compound  symmetry  case  functional  result  experiment
2H-SiC  -  -  GW (G0W0 from PBE)  calculated band gap E_g 3.13 eV  band gap = 3.2 eV (2H)
Na4RuPtSb4  C2/m  -  PBE  enthalpy of formation -0.25 eV per atom  -
Al2GeO5  Pnma  -  PBE  average electron effective mass 0.40 m_e  -
Sr2MnCoO6  P4/mmm  -  PBEsol  mean density of states in a window of roughly ±0.2 eV centred on E_F 0.564 states/eV per atom; spin polarisation in the vicinity of the Fermi level 11.27 %; max. atomic spin moment m_s 2.282 μ_B  -
monoclinic W3ReS2Se6  Pm  +1.5% biaxial strain parallel to (001)  LDA  mean density of states in a window of roughly ±0.4 eV centred on E_F 0.221 states/eV per atom  -
monoclinic HfTaSe4  P2/m  -  r²SCAN+rVV10  mean density of states in a window of roughly ±0.2 eV centred on E_F 0.334 states/eV per atom  -
Sc4AlN5  C2/m  -  SevenNet-l3i5+D3(BJ) (machine-learned potential)  cell volume per atom 10.7 Å³/atom  -
Fe3Co3Ni2  Pmmm  at 2 GPa  PBEsol  unit cell dimension a 3.432 Å; cell parameter along the b axis 3.485 Å; c-axis length 7.066 Å; volumetric mass density 9.070 g/cm³; mean nearest-neighbour distance 2.443 Å; shortest Fe–neighbor distance in the first coordination shell 2.438 Å  -